DFT results

[r2SCAN+rVV10] rocksalt-structured GaN with 8.33% of its cation sites taken by Ca and 8.33% by Ti, stress-free, one quasi-random Ga40Ca4Ti4N48 cell (remark: not checked against measurements): unit-cell dimension a = 4.278 Å
[r2SCAN+rVV10] polar orthorhombic Pca2₁ ZrO₂ with Y on an Zr site paired with a vacant O site at the 180° domain wall on (100), with the tetragonal pattern reversed and the polar layers in register, charge +1, defect at (0, 0, 0) and (0.25, -0.25, -0.25) of the non-polar parent's cell, 3-fold O site, one defect per 51 Å² of wall, wall moving with oxygen crossing the cation plane (remark: not checked against measurements): domain-wall motion barrier without the defect, for the same wall area = 0.077 eV
[PBE0-D3(BJ) on r2SCAN+rVV10 geometries] TiO₂ glass, reaction Ti-O + NH3 → Ti-NH2 + H-O of one molecule with one Ti-O bond, mean over 3 typical bonds (remark: barely checked against measurements; a learned potential made the glass; probably about 0.2 eV too low, to judge by coupled cluster on molecules; the search is unsure in glasses with a metal; at some sites the attacked bond doesn't fully break): TS energy (relative to the isolated molecule and bare glass) = 2.15 eV
[r2SCAN+rVV10] single Mn atom on a freestanding h-BN monolayer with a tetravacancy made by removing one nitrogen atom and its three nearest neighbours, where it lands: net Bader charge of Mn = 1.53 e, Hirshfeld spin population of Mn, N↑ − N↓ = 3.89 μ_B, total magnetic moment = 3 μ_B, shortest Mn–N interatomic distance = 1.80 Å, shortest Mn–B interatomic distance = 2.36 Å